Calculated properties

formula & symmetry & method & lowest optical phonon at the zone centre (negative if imaginary) [cm⁻¹] \\
\hline
WTaMoNi5 & Cm & r2SCAN & 60.84 \\